{"compound": "Cd1 Cl4 Ga2", "space_group": "#55", "method": "r2SCAN+rVV10", "Vzz at the Cd nucleus [×10²¹ V/m²]": 2.90, "cadmium electric field gradient (EFG) asymmetry parameter": 0.90, "Vzz at the Ga nucleus [×10²¹ V/m²]": -1.91, "gallium electric field gradient (EFG) asymmetry parameter": 0.09, "magnitude of the Ga quadrupole coupling constant [MHz]": 7.88, "highest zero-field quadrupole resonance frequency of the Ga nuclei [MHz]": 3.94}
{"compound": "F6 Li1 Mg1 Sc1", "space_group": "#102", "method": "r2SCAN with spin–orbit coupling", "spin-splitting energy ΔE (VB) [meV]": 0.00, "SOC-induced conduction-band spin splitting [meV]": 0.00}
{"compound": "Cu3AsS4", "space_group": "P-43m", "method": "r²SCAN", "DOS(EF) [per eV per atom]": 0.24}
{"compound": "holmium tritelluride", "space_group": "#63", "method": "r2SCAN+rVV10", "density of states at the Fermi energy including spin-orbit interaction [per eV per atom]": 0.24}
{"compound": "Cl6 Cs2 Ge1 Mn1", "space_group": "#225", "method": "r2SCAN+U+rVV10", "4p-projected electron count per Ge site in the occupied bands": 1.5, "3p-projected electron count per Cl site in the occupied bands": 5.6, "normalized first moment of the occupied Cl 3p projected density of states about the VBM [eV]": -2.63}
{"compound": "Bi2 La3 Y1", "space_group": "#115", "method": "r2SCAN+rVV10", "6s-projected electron count per Bi site in the occupied bands": 1.6, "occupied Bi 6s band centre relative to EF [eV]": -10.99, "6p-projected electron count per Bi site in the occupied bands": 3.6, "occupied Bi 6p band centre relative to EF [eV]": -2.64}
{"compound": "C4H10N14O3", "space_group": "#2", "method": "r2SCAN+rVV10", "2p-projected electron count per N site in the occupied bands": 3.2, "normalized first moment of the occupied N 2p projected density of states about the VBM [eV]": -5.16}
{"compound": "Bi1 O2 Se1 Y1", "space_group": "#11", "method": "r2SCAN shifted to the HSE06 gap with spin–orbit coupling", "n(0)": 2.60, "electronic contribution to the dielectric constant": 6.77, "n at 589 nm": 2.84, "long-wavelength refractive-index anisotropy": 0.159, "birefringence value (Δn) at λ = 589 nm": 0.215, "direct absorption onset at α = 1 μm⁻¹ [eV]": 2.78}
{"compound": "Ge1 La3 S2", "space_group": "#164", "method": "r2SCAN+rVV10", "unscreened intraband plasma energy [eV]": 3.21, "lowest plasmon energy ħω_pl [eV]": 11.98, "fraction of incident sunlight absorbed by an opaque specimen [%]": 63, "daylight transmission at 10 nm thickness [%]": 53, "hyperbolic spectral bandwidth Δ(ħω) [eV]": 0.00, "mean imaginary part of the interband dielectric function from 800 to 2500 nm": 10}
{"compound": "In3 Ni1 Sn1", "space_group": "#12", "method": "r²SCAN", "density of states at the Fermi energy including spin-orbit interaction [per eV per atom]": 0.44}
{"compound": "Bi1 Li2 O6 Pu1", "space_group": "#148", "method": "r2SCAN+U", "⟨q_Bader⟩(Li) [e]": 0.90, "⟨q_Bader⟩(Bi) [e]": 2.10, "⟨q_Bader⟩(Pu) [e]": 2.75, "⟨q_Bader⟩(O) [e]": -1.11}
{"compound": "Ir1 Ni2 Pt2", "space_group": "#166", "method": "r²SCAN", "compression modulus [GPa]": 259}